First-principles data

Formula & Theory & Remark & Adatom adsorption energy, E$_{ads}$ = E(slab+atom) − E(slab) − E(atom) [eV] \\
\hline
single hafnium atom on the (100) face of tungsten & DFT (PBEsol) & the same calculation in r2SCAN+rVV10 missed its lab check on metal adatoms & -7.723 \\
single antimony atom on the (100) face of molybdenum & RPBE & not checked against measurements & -4.660 \\
a single Na adatom on Cu(110) & RPBE & the same calculation in r2SCAN+rVV10 missed its lab check on metal adatoms & -1.686 \\
isolated Ru atom on a WS$_2$ monolayer under 1.5% in-plane biaxial tensile strain & rev-vdW-DF2 & the same calculation in r2SCAN+rVV10 missed its lab check on metal adatoms & -2.940 \\
single silver atom on the (100) face of gold & DFT (PBEsol) & the same calculation in r2SCAN+rVV10 missed its lab check on metal adatoms & -2.836 \\
isolated Mg atom adsorbed on the basal plane of single-layer 1T-ZrS$_2$ & HSE06+D3(BJ)//r2SCAN+rVV10 & the same calculation in r2SCAN+rVV10 missed its lab check on metal adatoms; the program warned about an electronic state; may depend on the cell and k-mesh & -1.764 \\
single oxygen atom on the (0001) face of zinc & r2SCAN+rVV10 & not checked against measurements & -5.064 \\
single oxygen atom on the (100) face of rhodium & RPBE & not checked against measurements & -4.576 \\
single bismuth atom on the (110) face of aluminum & DFT (PBEsol) & the same calculation in r2SCAN+rVV10 missed its lab check on metal adatoms & -3.752 \\
single tungsten adatom on Ta(110) whose surface layer is a quarter Mg & r2SCAN+rVV10 & this method missed its lab check on metal adatoms; the adatom is metastable, as it's lower once it enters or rearranges the surface; the added element's arrangement is assumed & -6.255 \\
a single Au adatom on bare InAs(110) & rev-vdW-DF2 & the same calculation in r2SCAN+rVV10 missed its lab check on metal adatoms; the adatom is metastable, as it's lower once it enters or rearranges the surface & -2.271 \\
single copper adatom on silver (111) subjected to 1.5% in-plane biaxial compression & r2SCAN+rVV10 & this method missed its lab check on metal adatoms & -2.679 \\
individual V adatom on the (110) face of vanadium & r2SCAN+rVV10 & this method missed its lab check on metal adatoms; functionals disagree on its spin; the slab's magnetism may be an artefact & -4.227 \\
V monomer on bare TiN(100) & r2SCAN+rVV10 & this method missed its lab check on metal adatoms; the program warned about an electronic state & -2.283 \\
single yttrium atom on the (0001) face of hafnium & DFT (PBEsol) & the same calculation in r2SCAN+rVV10 missed its lab check on metal adatoms & -4.772 \\
single tantalum atom on the (100) face of nickel & r2SCAN+rVV10 & this method missed its lab check on metal adatoms & -7.228 \\
a single Pd adatom on Nb(110) & RPBE & the same calculation in r2SCAN+rVV10 missed its lab check on metal adatoms & -3.993 \\
isolated H atom adsorbed on the basal plane of single-layer 1T-HfSe$_2$ & r2SCAN+rVV10 & not checked against measurements; may depend on the cell and k-mesh & -1.109 \\
single sodium atom on the (111) face of palladium & RPBE & the same calculation in r2SCAN+rVV10 missed its lab check on metal adatoms; the slab's magnetism may be an artefact & -2.254 \\
a single Al adatom on monolayer 1T-PtS2 & rev-vdW-DF2 & the same calculation in r2SCAN+rVV10 missed its lab check on metal adatoms; the adatom is metastable, as it's lower once it enters or rearranges the surface & -2.104 \\
individual Na atom on an uncovered GaN(10$\bar{1}$0) substrate & HSE06+D3(BJ)//r2SCAN+rVV10 & the same calculation in r2SCAN+rVV10 missed its lab check on metal adatoms & -1.669 \\
a single Ti adatom on bare WC(0001), ending in W & RPBE & the same calculation in r2SCAN+rVV10 missed its lab check on metal adatoms & -4.286 \\
a single Al adatom on monolayer WSe2 under 3% of biaxial tension & r2SCAN+rVV10 & this method missed its lab check on metal adatoms; may depend on the cell and k-mesh & -1.313 \\
individual Bi atom on an uncovered TiC(100) substrate & rev-vdW-DF2 & the same calculation in r2SCAN+rVV10 missed its lab check on metal adatoms & -2.552 \\